Computed values

Q: What does r²SCAN+rVV10 with HSE06 band edges give for AlSb(110)/SnO2(110)?
A: The valence band discontinuity ΔE_v (positive if higher in the film) is 2.42 eV and the conduction band discontinuity ΔE_c (positive if higher in the film) is 1.12 eV.

Task: estimate the r²SCAN+rVV10 with HSE06 band edges result for P4/nmm CaHBr(001) on P42/nmc ZrO2(100).
Answer: valence band discontinuity ΔE_v (positive if higher in the film) -0.432 eV and conduction band discontinuity ΔE_c (positive if higher in the film) -0.970 eV

Task: estimate the r²SCAN+rVV10 with HSE06 band edges result for BiOCl(001)/SbI3(01-12).
Answer: valence band discontinuity ΔE_v (positive if higher in the film) -2.09 eV and conduction band discontinuity ΔE_c (positive if higher in the film) -0.917 eV

Q: What does r²SCAN+rVV10 with HSE06 band edges give for Fm-3m Cs2TeCl6(110) on F-43m BN(110)?
A: The valence band discontinuity ΔE_v (positive if higher in the film) is 0.473 eV and the conduction band discontinuity ΔE_c (positive if higher in the film) is -2.13 eV.

Q: What does r²SCAN+rVV10 with HSE06 band edges give for CeO2(110)/cubic LaAlO3(110)?
A: The valence band discontinuity ΔE_v (positive if higher in the film) is -0.436 eV and the conduction band discontinuity ΔE_c (positive if higher in the film) is -1.83 eV.

Q: What does r²SCAN+rVV10 with HSE06 band edges give for AgCl(110)/SrAu2O4(110)?
A: The valence band discontinuity ΔE_v (positive if higher in the film) is 0.526 eV and the conduction band discontinuity ΔE_c (positive if higher in the film) is -0.244 eV.

Task: estimate the r²SCAN+rVV10 with HSE06 band edges result for BaF2(110)/BiAlO3(11-20).
Answer: valence band discontinuity ΔE_v (positive if higher in the film) -2.38 eV and conduction band discontinuity ΔE_c (positive if higher in the film) 2.78 eV

Q: What does r²SCAN+rVV10 with HSE06 band edges give for InP(110)/SrIn2P2(10-10)?
A: The valence band discontinuity ΔE_v (positive if higher in the film) is -1.45 eV and the conduction band discontinuity ΔE_c (positive if higher in the film) is -1.08 eV.

Task: estimate the r²SCAN+rVV10 with HSE06 band edges result for I41/a SrZnF4(112) on R-3m YOF(01-12).
Answer: valence band discontinuity ΔE_v (positive if higher in the film) -2.25 eV and conduction band discontinuity ΔE_c (positive if higher in the film) -1.25 eV

Task: estimate the r²SCAN+rVV10 with HSE06 band edges result for KCl(110)/CsICl2(10-11).
Answer: valence band discontinuity ΔE_v (positive if higher in the film) -1.50 eV and conduction band discontinuity ΔE_c (positive if higher in the film) 1.89 eV

Task: estimate the r²SCAN+rVV10 with HSE06 band edges result for Fm-3m Xe(100) on P-4m2 InGaSb2(100) [zincblende (110)].
Answer: valence band discontinuity ΔE_v (positive if higher in the film) -3.75 eV and conduction band discontinuity ΔE_c (positive if higher in the film) 3.10 eV

Task: estimate the r²SCAN+rVV10 with HSE06 band edges result for ZnTe(111)A/Bi2Te2S(0001), fit 2.
Answer: valence band discontinuity ΔE_v (positive if higher in the film) 0.828 eV and conduction band discontinuity ΔE_c (positive if higher in the film) 2.63 eV

Task: estimate the r²SCAN+rVV10 with HSE06 band edges result for Fm-3m MgO(100) on I4/mmm BaO2(001).
Answer: valence band discontinuity ΔE_v (positive if higher in the film) -0.601 eV and conduction band discontinuity ΔE_c (positive if higher in the film) 2.24 eV

Q: What does r²SCAN+rVV10 with HSE06 band edges give for TiO2(110) (P4_2/mnm)/tetragonal GeO2(100), fit 3?
A: The valence band discontinuity ΔE_v (positive if higher in the film) is 0.654 eV and the conduction band discontinuity ΔE_c (positive if higher in the film) is 0.279 eV.

Task: estimate the r²SCAN+rVV10 with HSE06 band edges result for NaCl(100)/CaZrO3(001), fit 2.
Answer: valence band discontinuity ΔE_v (positive if higher in the film) -0.571 eV and conduction band discontinuity ΔE_c (positive if higher in the film) 0.482 eV

Q: What does r²SCAN+rVV10 with HSE06 band edges give for I-42d CuAlS2(110) on C2221 Y3TaO7(100)?
A: The valence band discontinuity ΔE_v (positive if higher in the film) is 1.27 eV and the conduction band discontinuity ΔE_c (positive if higher in the film) is -0.655 eV.

Task: estimate the r²SCAN+rVV10 with HSE06 band edges result for CaS(100)/Cu3TaSe4(100).
Answer: valence band discontinuity ΔE_v (positive if higher in the film) -0.0891 eV and conduction band discontinuity ΔE_c (positive if higher in the film) 0.912 eV

Task: estimate the r²SCAN+rVV10 with HSE06 band edges result for P42/mnm MgF2(100) on I41/amd LuPO4(110), fit 2.
Answer: valence band discontinuity ΔE_v (positive if higher in the film) -2.44 eV and conduction band discontinuity ΔE_c (positive if higher in the film) -1.10 eV

Q: What does r²SCAN+rVV10 with HSE06 band edges give for CaS(100)/ZrOS(100)?
A: The valence band discontinuity ΔE_v (positive if higher in the film) is -0.00211 eV and the conduction band discontinuity ΔE_c (positive if higher in the film) is -0.0888 eV.

Task: estimate the r²SCAN+rVV10 with HSE06 band edges result for cubic CuI(110)/HfSe3(001).
Answer: valence band discontinuity ΔE_v (positive if higher in the film) 0.562 eV and conduction band discontinuity ΔE_c (positive if higher in the film) 2.29 eV

Task: estimate the r²SCAN+rVV10 with HSE06 band edges result for YVO4(110)/ZnO(10-10).
Answer: valence band discontinuity ΔE_v (positive if higher in the film) -1.36 eV and conduction band discontinuity ΔE_c (positive if higher in the film) 0.571 eV

Q: What does r²SCAN+rVV10 with HSE06 band edges give for BaZnO2(10-10)/Bi2O2Se(101)?
A: The valence band discontinuity ΔE_v (positive if higher in the film) is -0.748 eV and the conduction band discontinuity ΔE_c (positive if higher in the film) is 2.28 eV.

Task: estimate the r²SCAN+rVV10 with HSE06 band edges result for Pnma SrZrO3(010) on Amm2 BaTiO3(100).
Answer: valence band discontinuity ΔE_v (positive if higher in the film) -0.409 eV and conduction band discontinuity ΔE_c (positive if higher in the film) 1.38 eV

Q: What does r²SCAN+rVV10 with HSE06 band edges give for Ca3SiO(110)/KHoS2(0001) (remark: 4f levels left out)?
A: The valence band discontinuity ΔE_v (positive if higher in the film) is 2.84 eV and the conduction band discontinuity ΔE_c (positive if higher in the film) is 0.209 eV.

Q: What does r²SCAN+rVV10 with HSE06 band edges give for F-43m ZnTe(111)B on Fm-3m Mg2Ge(111), fit 3?
A: The valence band discontinuity ΔE_v (positive if higher in the film) is -1.16 eV and the conduction band discontinuity ΔE_c (positive if higher in the film) is 0.456 eV.

Task: estimate the r²SCAN+rVV10 with HSE06 band edges result for P4/nmm TmOI(001) on P63mc ZnO(11-20) (remark: 4f levels left out).
Answer: valence band discontinuity ΔE_v (positive if higher in the film) -0.321 eV and conduction band discontinuity ΔE_c (positive if higher in the film) 1.17 eV

Task: estimate the r²SCAN+rVV10 with HSE06 band edges result for cubic CdSe(110)/CaCrO4(101).
Answer: valence band discontinuity ΔE_v (positive if higher in the film) 1.73 eV and conduction band discontinuity ΔE_c (positive if higher in the film) -0.435 eV

Task: estimate the r²SCAN+rVV10 with HSE06 band edges result for CaSe(100)/InGaAs2(001) [zincblende (100)].
Answer: valence band discontinuity ΔE_v (positive if higher in the film) -1.48 eV and conduction band discontinuity ΔE_c (positive if higher in the film) 0.803 eV

Task: estimate the r²SCAN+rVV10 with HSE06 band edges result for Al4CO4(010)/TiO2(100) (P4_2/mnm).
Answer: valence band discontinuity ΔE_v (positive if higher in the film) 0.825 eV and conduction band discontinuity ΔE_c (positive if higher in the film) 2.66 eV

Task: estimate the r²SCAN+rVV10 with HSE06 band edges result for CaS(100)/Ca3SnO(110).
Answer: valence band discontinuity ΔE_v (positive if higher in the film) -3.71 eV and conduction band discontinuity ΔE_c (positive if higher in the film) -0.551 eV

Task: estimate the r²SCAN+rVV10 with HSE06 band edges result for BaS(100)/BaHBr(001), fit 2.
Answer: valence band discontinuity ΔE_v (positive if higher in the film) 0.914 eV and conduction band discontinuity ΔE_c (positive if higher in the film) -0.100 eV

Task: estimate the r²SCAN+rVV10 with HSE06 band edges result for Xe(100)/RuTe2(100).
Answer: valence band discontinuity ΔE_v (positive if higher in the film) -3.03 eV and conduction band discontinuity ΔE_c (positive if higher in the film) 3.24 eV